Simulation summary

When CuMg20MnO24 (space group P2/m) is calculated with r2SCAN+U, the mass per unit volume is 3.71 g/cc and the energy relative to competing phases is 23 meV/atom.
When Ta2MoC3 (space group Immm, #71) is calculated with DFT (r2SCAN), the mass per unit volume is 12.56 g/cc, the energy relative to competing phases is 100 meV/atom, the E_coh per atom is 7.81 eV/atom and the total density of states (TDOS) at EF is 0.37 per eV per atom.
We ran DFT (r2SCAN) on NpCoC (space group P42/mmc, #131) and found that its mass per unit volume is 10.89 g/cc, its energy relative to competing phases is 46 meV/atom, its E_coh per atom is 5.73 eV/atom and its total density of states (TDOS) at EF is 0.84 per eV per atom.
We ran DFT (r2SCAN) on AgCu4Pt3O8 (space group P2/m, #10) and found that its mass per unit volume is 9.29 g/cc, its energy relative to competing phases is 27 meV/atom, its E_coh per atom is 4.26 eV/atom and its total density of states (TDOS) at EF is 0.07 per eV per atom.
In experiments on SrO2 (I4/mmm), the density is 4.78 g/cm³ (tetragonal, 298 K). We ran r2SCAN+rVV10 on SrO2 (space group I4/mmm, #139) and found that its mass per unit volume is 4.83 g/cc, its energy relative to competing phases is -112 meV/atom and its E_coh per atom is 4.71 eV/atom.
When K2Sr2Mg5Ti2Sb6TeO30 (space group R3) is calculated with r2SCAN+rVV10, the mass per unit volume is 4.90 g/cc and the E_coh per atom is 5.00 eV/atom.
Experimentally, NiAs2 (Pa-3) has a density of 7.24 g/cm³ (pyrite, 298 K). We ran DFT-LDA on pyrite-type NiAs2 (space group Pa-3, #205) and found that its mass per unit volume is 7.64 g/cc, its energy relative to competing phases is 12 meV/atom and its total density of states (TDOS) at EF is 0.25 per eV per atom.
We ran DFT (r2SCAN) on Li2Mo3Se4 (space group R-3) and found that its mass per unit volume is 6.03 g/cc, its energy relative to competing phases is 16 meV/atom and its E_coh per atom is 4.23 eV/atom.
When Rb3W2Si2N8 (space group P-4m2, #115) is calculated with DFT (r2SCAN), the mass per unit volume is 4.78 g/cc, the energy relative to competing phases is 39 meV/atom, the E_coh per atom is 5.17 eV/atom and the total density of states (TDOS) at EF is 0.28 per eV per atom.
We ran r2SCAN+D4 on YSc3Hf5Ge8Se24 (space group Cm, #8) and found that its mass per unit volume is 5.87 g/cc, its energy relative to competing phases is 18 meV/atom and its total density of states (TDOS) at EF is 0.13 per eV per atom.
We ran DFT (r2SCAN) on Ta2InC (space group R-3m, #166) and found that its mass per unit volume is 12.44 g/cc, its energy relative to competing phases is 35 meV/atom, its E_coh per atom is 6.97 eV/atom and its total density of states (TDOS) at EF is 0.41 per eV per atom.
We ran r2SCAN+rVV10 on RbGaGe4Se10 (space group I-4) and found that its mass per unit volume is 3.59 g/cc, its energy relative to competing phases is 48 meV/atom and its E_coh per atom is 3.41 eV/atom.